First-principles data

Formula & Space group & System & Functional & Remark & Result \\
\hline
Ti$_{3}$Al$_{7}$ & C2/m & (110) facet, 15.0 Å thick layer & r²SCAN+rVV10 & - & density of states within about 0.2 eV of the Fermi level 0.460 states/eV per atom \\
ZrBi & P4/nmm & - & HSE06 & - & density of states within about 0.2 eV of the Fermi level 0.472 states/eV per atom; mean Fermi velocity 6.336 10⁵ m/s \\
MgRh$_{3}$B & Amm2 & neutral magnesium monovacancy, periodic cell with 30 atoms & r2SCAN & - & density of states within about 0.4 eV of the Fermi level 0.673 states/eV per atom \\
SrSnS$_{3}$ & R$\bar{3}$ & vanadium substituting for tin, 1/6 substitution & RS-DDH & - & net spin moment of the cell 1 μB; largest spin moment on one atom 1.094 μB \\
karrooite (magnesium dititanate) & - & zinc substituting for titanium, 1/12 substitution & r²SCAN+rVV10 & - & net spin moment of the cell 2 μB; largest spin moment on one atom 0.568 μB \\
Sc$_{6}$Ga$_{2}$O & Fm$\bar{3}$m & neutral scandium on the gallium site, periodic cell with 36 atoms & r²SCAN+SOC & - & density of states within about 0.4 eV of the Fermi level 0.933 states/eV per atom \\
PbCd$_{3}$Se$_{2}$S$_{2}$ & Cm & - & LDA & - & volume 26.3 Å³ per atom \\
PtSnS & Pca2$_{1}$ & neutral tin on the platinum site, 24-atom supercell, elemental reference states & r2SCAN & - & formation energy 2.74 eV \\
LuBiO4 & P2/c & (001) surface, 10.8 Å film & r2SCAN & - & electron affinity 6.33 eV \\
Sc6PdSi2 & P31m & As substituting for Si, 1 in 6 & HSE06 & doubtful: the cells may differ in a second way, such as a distortion that only some of them made, so their differences needn't come from the stated change & density of states within about 0.4 eV of the Fermi level 0.757 states/eV per atom \\
InSbGeTe$_{4}$ & R3m & two-dimensional crystal, 2 ML & r²SCAN+rVV10 & doubtful & electron affinity 4.36 eV \\
Ag4Hg2SiGeS8 & Pm & - & MACE-MPA-0 (machine-learned potential) & - & bulk modulus 50 GPa \\
Ba$_{2}$AlTe$_{4}$ & P2$_{1}$/m & neutral barium monovacancy (9-fold site), periodic cell with 28 atoms & PBEsol & doubtful & density of states within about 0.4 eV of the Fermi level 0.069 states/eV per atom \\
ScHf$_{4}$Rh$_{5}$ & P4/mmm & (101) facet, 9.5 Å thick layer & PBEsol & - & density of states within about 0.2 eV of the Fermi level 0.875 states/eV per atom \\
Ti4Cu2O & Fd-3m & - & SOGGA & - & density of states within about 0.4 eV of the Fermi level 0.930 states/eV per atom; spin polarisation near the Fermi level -5.55 %; largest spin moment on one atom 0.221 μB \\
LaCuHf2N4 & Cmcm & - & HSE06 & - & computed widest gap near the Fermi level 1.012 eV; computed gap between filled and empty levels 1.012 eV \\